Computed values

Calculations on tetragonal NbRu(101) on tetragonal PbClF(001) with r2SCAN+rVV10 with HSE06 band edges (remark: this method failed a lab check: a barrier's change between two metals on one substrate) yield an n-type Schottky barrier of 1.37 eV and a p-type Schottky barrier of 2.92 eV.

Calculations on a cubic Al(100)/orthorhombic CaTiO3(010) junction with r2SCAN+rVV10 (remark: this method failed a lab check: work of separation) yield a work of interfacial separation of 1.51 J/m^2.

With r2SCAN+rVV10, we obtain for Fm-3m Cu(111) on Cmcm YBO3(100) (remark: this method failed a lab check: work of separation) a work of interfacial separation of 1.18 J/m^2.

Calculations on cubic Ag(100) on trigonal La2O2Se(01-11) with r2SCAN+rVV10 with HSE06 band edges (remark: this method failed a lab check: a barrier's change between two metals on one substrate) yield an n-type Schottky barrier of 1.32 eV and a p-type Schottky barrier of 1.94 eV.

Calculations on Sr0.5Ca0.5ZrO3/La0.5Y0.5ScO3, coherently strained to (001)-oriented KNbO3 with a dielectric-dependent hybrid with spin–orbit coupling (remark: this method failed a lab check: barrier for electrons) yield a CBM of La0.5Y0.5ScO3 relative to Sr0.5Ca0.5ZrO3 of 0.906 eV.

Calculations on Pa-3 PtP2(110) on I41/amd TiO2(112) with r2SCAN+rVV10 yield a work of interfacial separation of 0.614 J/m^2, a shortest interfacial contact distance of 1.63 Å and an interfacial dipole shift of -0.286 eV.

With r2SCAN+rVV10, we obtain for a cubic Au(100)/cubic RuS2(100) junction (remark: this method failed a lab check: work of separation) a work of interfacial separation of 1.50 J/m^2.

Calculations on V6Ga2N (I4/mmm) with DFT (r2SCAN) yield a density ρ of 6.66 g cm⁻³, an energy relative to the most stable decomposition products of 12 meV/atom, a cohesive energy of the solid of 4.82 eV per atom and a density of states at the Fermi energy of 0.59 per eV per atom.

Calculations on P-4m2 HgCdTe2(100) [zincblende (110)] on I-4 BAsO4(100) with r2SCAN+rVV10 yield a work of interfacial separation of 0.384 J/m^2, a shortest interfacial contact distance of 2.42 Å and an interfacial dipole shift of 0.159 eV.

With DFT (r2SCAN), we obtain for ilmenite LN(0001) surface an ionization potential (IP) of 7.01 eV.

Calculations on a hexagonal NiAs(10-11)/hexagonal MnAs(10-10) junction with r2SCAN+rVV10 yield a work of interfacial separation of 1.86 J/m^2, a shortest interfacial contact distance of 2.38 Å and a contact potential difference Φ(NiAs) − Φ(MnAs) of -0.283 eV.

Calculations on a cubic Pb(100)/cubic CuCl(110) junction, coincidence cell 2 with r2SCAN+rVV10 yield a shortest interfacial contact distance of 2.70 Å and an interfacial dipole shift of -0.997 eV.

With r2SCAN+rVV10, we obtain for a cubic ThN(100)/orthorhombic Sb2Se3(100) junction a shortest interfacial contact distance of 2.78 Å and an interfacial dipole shift of -1.87 eV.

With r2SCAN+rVV10 with HSE06 band edges, we obtain for C2/m Ni3Sn4(100) on R-3m B6As(01-12) (remark: this method failed a lab check: a barrier's change between two metals on one substrate) an n-type Schottky barrier of 1.56 eV and a p-type Schottky barrier of 1.83 eV.

With r2SCAN+rVV10 with HSE06 band edges, we obtain for rhombohedral RbNdSe2(10-14)/cubic Cu2O(110) (remark: 4f levels left out) a VBM of RbNdSe2 relative to Cu2O of -0.0384 eV and a CBM of RbNdSe2 relative to Cu2O of 0.518 eV.

Calculations on Cmcm NiB(010) on Cmcm Sr3Sn2O7(100) with r2SCAN+rVV10 yield a shortest interfacial contact distance of 2.16 Å and an interfacial dipole shift of 2.53 eV.

Calculations on F-43m CdSe(100) on P4/nmm AcOBr(001) with r2SCAN+rVV10 with HSE06 band edges yield a VBM of CdSe relative to AcOBr of 1.60 eV and a CBM of CdSe relative to AcOBr of -2.19 eV.

Calculations on Ir(001) on top of scheelite-type CaWO4(001) with r2SCAN+rVV10 (remark: this method failed a lab check: a work of adhesion's change between two substrates) yield a work of separation (WoS) of 0.940 J/m^2, a work of adhesion Wad (at most 2γ_metal) of 0.943 J/m^2 and a contact angle of 137 degrees.

With r2SCAN+rVV10, we obtain for a tetragonal Sr2ZnN2(001)/monoclinic PbTi3O7(001) junction a work of interfacial separation of 2.27 J/m^2, a shortest interfacial contact distance of 1.79 Å and an interfacial dipole shift of -3.21 eV.

With DFT (r2SCAN), we obtain for Mn4CoNi3Ge4 (Pm) a calculated VBM–CBM gap of 0.00 eV.

Calculations on a tetragonal WSi2(001)/orthorhombic Ca3AsN(001) junction, coincidence cell 4 with r2SCAN+rVV10 yield a shortest interfacial contact distance of 1.69 Å and an interfacial dipole shift of 2.79 eV.

Calculations on a cubic TiN(100)/cubic HoTe(100) junction with r2SCAN+rVV10 yield a work of interfacial separation of 1.18 J/m^2, a shortest interfacial contact distance of 2.35 Å and a contact potential difference Φ(TiN) − Φ(HoTe) of -0.488 eV.

With r2SCAN+rVV10 with HSE06 band edges, we obtain for monoclinic AlNbO4(20-1)/cubic CaF2(110) a VBM of AlNbO4 relative to CaF2 of 2.75 eV and a CBM of AlNbO4 relative to CaF2 of -1.63 eV.

With r2SCAN+rVV10, we obtain for a cubic VIr3(100)/cubic HoAs(100) junction a work of interfacial separation of 2.94 J/m^2, a shortest interfacial contact distance of 2.54 Å and a contact potential difference Φ(VIr3) − Φ(HoAs) of 1.27 eV.